orthorhombic selenium(IV) oxide (space group #40) | r²SCAN+rVV10 | mass per unit volume: 4.41 g/cc | cohesive energy (E_coh): 3.55 eV per atom; vs experiment: SeO2 (downeyite, P42/mbc): density 4.161 g/cm³ (X-ray)
hexagonal ThRu3Be2 (space group #191) | PBEsol | magnetic moment per atom: 0.0 μ_B/atom
hexagonal Zr6NiSb2 (space group #189) | r²SCAN | magnetic moment per atom: 0.0 μ_B/atom
MnO(OH) (space group Cm) | r²SCAN, at 0 K, by one route | spontaneous electric polarisation (P_s): 36.7 μC cm⁻²
WP (space group P-6m2), no spin | r²SCAN | mass per unit volume: 12.34 g/cc | cohesive energy (E_coh): 6.10 eV per atom | N(E_F): 0.36 per eV per atom; vs experiment: WP (MnP-type, Pnma): density 12.3 g/cm³
tetragonal Sr4CdO5 (space group #87) | r²SCANh | computed E_gap: 3.7 eV
Li6Pb2O5 (space group C2/m) | r²SCAN | ΔH_f: -1.7 eV per atom
tetragonal GdCo2Si2 (space group #139) | PBE | modulus of elasticity in shear: 93 GPa | Young modulus: 228 GPa
tetragonal disodium chromate (space group #82) | r²SCAN | mass per unit volume: 2.53 g/cc | energy above the convex hull of competing phases: 87 meV/atom | cohesive energy (E_coh): 4.41 eV per atom; vs experiment: Na2CrO4 (Cmcm): density 2.723 g/cm³ (given as specific gravity), cohesive energy 2950.1 kJ/mol, or 4.368 eV per atom (enthalpy of atomisation at 298 K)
NaFePt2O6 (space group P21/m) | the learned potential PET-OMATPES, at its own relaxed structure and not DFT's | mean atomic volume of the MLFF-optimized structure: 13.12 Å3/atom | E_f (MLIP energies, MLIP-relaxed geometries): -0.987 eV per atom | energy relative to competing phases from a machine-learning potential at its own optimized geometries: 76 meV/atom
hexagonal VPdIn (space group #194) | PBE | mass per unit volume: 8.76 g/cc | energy above the convex hull of competing phases: 193 meV/atom | cohesive energy (E_coh): 3.94 eV per atom | N(E_F): 0.97 per eV per atom
orthorhombic Ba2HOCl (space group #67) | r²SCAN+rVV10 | ΔH_f: -2.2 eV per atom